With DD-PBE0, we obtain for nitrogen substituting for oxygen in amorphous InGaZnO4 generated with a cooling rate of 3 K/ps (at an O site originally bonded to Ga at 1.88 Å, Zn at 2.02 Å, Zn at 2.10 Å, In at 2.29 Å) (remark: a learned potential made the glass; not checked against measurements, and a related check on crystals missed; a single hole may be bound too weakly; one site in one model; includes a lasting rearrangement of the glass) a donor level (+/0) below E_c of 0.64 eV and a donor level (+/0) above E_v of 2.89 eV.
Calculations on N on O's site in amorphous In-Ga-Zn oxide (In:Ga:Zn = 2:1:1) (at an O site originally bonded to Ga at 1.86 Å, Ga at 1.90 Å, In at 2.05 Å) with DD-PBE0 (remark: a learned potential made the glass; not checked against measurements, and a related check on crystals missed; a single hole may be bound too weakly; one site in one model) yield a donor level (+/0) below E_c of 1.54 eV, an acceptor level (0/-) below E_c of 0.59 eV, a donor level (+/0) above E_v of 1.79 eV and an acceptor level (0/-) above E_v of 2.74 eV.
With r2SCAN, we obtain for hydrogen interstitial (H_i) in a-In-Ga-Zn-O with In:Ga:Zn = 2:3:1 (174-atom sample no. 4) (remark: a learned potential made the glass; not checked against measurements; the RPA puts such levels lower in energy) an E_CBM − ε(+1/-1) for the lowest-energy site at each q (hydride only at q = -1) of -1.02 eV and an energy separation E_C − E_T for the +1/-1 transition between the lowest-energy sites of the two charge states of -0.69 eV.
Calculations on nitrogen substituting for oxygen in amorphous indium zinc oxide with In:Zn = 1:2 (at an O site originally bonded to Zn at 1.92 Å, Zn at 1.99 Å, Zn at 2.06 Å, In at 2.28 Å) with HSE06 (relaxed in HSE06) (remark: a learned potential made the glass; not checked against measurements, and a related check on crystals missed; one site in one model) yield a donor level (+/0) below E_c of 0.03 eV, an acceptor level (0/-) below E_c of 0.41 eV, a transition level (+/-) above E_v of 1.88 eV, a donor level (+/0) above E_v of 2.07 eV and an acceptor level (0/-) above E_v of 1.69 eV.
With HSE06 (relaxed in HSE06), we obtain for interstitial O in amorphous In-Zn-O with an In/Zn atomic ratio of 1/3 (at a site where it rests at charge 0 as a peroxide ion, with O bonded to Zn at 2.06 Å, Zn at 2.06 Å, In at 2.40 Å, and O bonded to Zn at 1.96 Å, Zn at 2.16 Å, Zn at 2.24 Å) (remark: a learned potential made the glass; not checked against measurements, and a related check on crystals missed; the RPA puts such levels lower in energy; one site in one model; includes a lasting rearrangement of the glass) a transition level (0/2-) below E_c of 0.68 eV.
Calculations on nitrogen substituting for oxygen in amorphous indium gallium oxide with In:Ga = 1:5 (at an O site originally bonded to Ga at 1.83 Å, Ga at 1.85 Å, In at 2.13 Å) with DD-PBE0 (remark: a learned potential made the glass; not checked against measurements, and a related check on crystals missed; one site in one model) yield a transition level (+/-) below E_c of 1.94 eV and a transition level (+/-) above E_v of 2.52 eV.
Calculations on fluorine substituting for oxygen in amorphous indium gallium oxide with In:Ga = 2:1 (mean over 4 sites with 2 In + 1 Ga around the replaced O) with HSE06 (remark: a learned potential made the glass; not checked against measurements; some of its traps are shallow in r2SCAN, and may ionise in a larger cell) yield a transition level (+/-) below E_c of -1.17 eV.
Calculations on oxygen interstitial (O_i) in a-In-Ga-Zn-O with In:Ga:Zn = 1:2:1 (at a site where it rests at charge 0 as a peroxide ion, with O bonded to Zn at 2.04 Å, Zn at 2.04 Å, Zn at 2.05 Å, and O bonded to Ga at 2.01 Å, In at 2.20 Å) with HSE06 (relaxed in HSE06) (remark: a learned potential made the glass; not checked against measurements, and a related check on crystals missed; the RPA puts such levels lower in energy; one site in one model; includes a lasting rearrangement of the glass) yield a transition level (0/2-) below E_c of 1.15 eV.
With r2SCAN, we obtain for an interstitial O2 molecule in a-GaZnO with Ga:Zn = 1:5 (at a site beside a void where it rests at charge 0 as a triplet O2 molecule, with O bonded to Zn at 2.29 Å, and O bonded to Zn at 2.44 Å) (remark: a learned potential made the glass; not checked against measurements, and a related check on crystals missed; one site in one model; includes a lasting rearrangement of the glass) a transition level (0/2-) below E_c of 0.56 eV and a double acceptor level (-/2-) below E_c of 0.53 eV.
With r2SCAN, we obtain for substitutional F at the O site in a-InGaZnO with In:Ga:Zn = 2:1:3 (at an O site originally bonded to Ga at 1.87 Å, Zn at 1.97 Å, Zn at 2.02 Å, Zn at 2.20 Å) (remark: a learned potential made the glass; not checked against measurements; one site in one model; in a larger cell the conduction band may take its electrons; includes a lasting rearrangement of the glass) a transition level (+/-) below E_c of -0.92 eV.
With HSE06, we obtain for (O2)_i in amorphous In–Ga–Zn–O (In:Ga:Zn = 3:1:1) (at a site beside a void where it rests at charge 0 as a triplet O2 molecule, with O bonded to no metal, and O bonded to no metal) (remark: a learned potential made the glass; not checked against measurements, and a related check on crystals missed; one site in one model) a transition level (0/2-) below E_c of -0.01 eV, an acceptor level (0/-) below E_c of -0.19 eV and a double acceptor level (-/2-) below E_c of 0.17 eV.
Calculations on oxygen vacancy in amorphous indium–zinc oxide (In:Zn atomic ratio 2:1) (168-atom sample no. 3) with HSE06 (remark: a learned potential made the glass; not checked against measurements; the RPA puts such levels lower in energy; corrected for the glass's own relaxation) yield an energy separation E_C − E_T for the +2/0 transition between the lowest-energy sites of the two charge states of -0.44 eV.